Simulation summary

We ran r²SCAN on the silicon self-interstitial in 4H-SiC (4H polytype, charge -2, C1 symmetry, local vibrational mode: the 3rd highest of 4 found about its light atoms, in a phonon gap) (remark: its lab check passed, but had no case like this; further local modes may be missing) and found that its ω_harm is 713 cm⁻¹, its harmonic vibrational frequency with silicon-30 substituted for the defect's silicon-28 atom is 711 cm⁻¹ and its harmonic LVM frequency ω with ¹³C instead of ¹²C at one C neighbor 1.82 Å from the defect Si atom is 704 cm⁻¹.